Simulation summary

[r²SCAN+rVV10] NaGeVSe3 [P2_1/m]: magnetic moment on the vanadium atom = 1.87 μ_B
[r²SCAN+SOC] KIO2Cl2 [Cmcm]: valence-band spin splitting = 0.00 meV, valence-band spin-splitting coefficient α = 0.00 eV Å, spin splitting of the conduction band = 0.00 meV, spin-splitting strength α in the conduction band = 0.00 eV Å
[r2SCAN] Ag8BiSe6 [R-3]: cell volume per atom = 23.3 A^3/atom
[r2SCAN] potassium tetracyanopalladate(II) (K2Pd(CN)4) [P2_1/c]: elastic stiffness C46 = -1.9 GPa
[r2SCAN] Ta3Nb2Pt [P4/mmm]: hyperbolic spectral bandwidth Δ(ħω) = 0.00 eV, interband ε2 averaged over 800–2500 nm = 58
[HSE06] SrY2GeN4 [Cmcm]: calculated min. direct gap = 2.21 eV, calculated Eg (with SOC) = 2.11 eV
[r²SCAN+rVV10] NpHI2 [Cm]: E above hull = 0.0 meV per atom, cohesive energy = 3.76 eV per atom, volumetric mass density = 7.26 g/cm3, E_form (SOC) = -1.159 eV per atom
[r2SCAN] Ni5Ir [Cmmm]: Fermi-level density of states g(EF) in the presence of SOC = 1.15 per eV per atom, E_coh (SOC) = 4.86 eV per atom
[r2SCAN] BaIn2Ga2 [I4/mmm]: electronic density of states at the Fermi level N(EF) = 0.19 per eV per atom
[r²SCAN+rVV10] Bi2CrSe4Cl [C2/m]: electron band mass = 1.20 m₀
[r2SCAN] RhCuGa2 [Cmme]: unscreened Drude plasma energy = 2.28 eV, minimum unscreened ħω_p over polarizations = 2.11 eV, first (lowest) plasmon energy = 16.27 eV, onset of interband transitions = 0.34 eV, solar-weighted absorptance of an optically thick sample = 45 %, luminous transmittance T_lum for a 10 nm thin film = 18 %
[r²SCAN+U+rVV10] C20H28CoNa2O26 [P-1]: bulk modulus of elasticity = 18.8 GPa
[r2SCAN] VCu2Au8 [C2/m]: Fermi-level density of states g(EF) in the presence of SOC = 0.31 per eV per atom
[r2SCAN] Sr2Pt2Cd [Immm]: principal component of the electric field gradient at the strontium site = -5.76 ×10²¹ V/m², asymmetry parameter of the electric field gradient at Sr = 0.86, Sr NQCC (absolute value) = 42.5 MHz, position of the highest-frequency peak in the strontium NQR spectrum = 6.63 MHz, principal component of the electric field gradient at the cadmium site = 17.6 ×10²¹ V/m², asymmetry parameter of the electric field gradient at Cd = 0.68
[r²SCAN+U+rVV10] Cu2CoCl5 [Cm]: Fermi-level DOS projected onto Cu 3d orbitals (per eV per Cu atom) = 0.083, Fermi-level DOS projected onto Co 3d orbitals (per eV per Co atom) = 0.002, Fermi-level DOS projected onto Cl 3p orbitals (per eV per Cl atom) = 0.015
[r2SCAN] ZrNb2C2 [Immm]: real permittivity ε′ at 633 nm = 5.4, Im(ε) at 633 nm = 18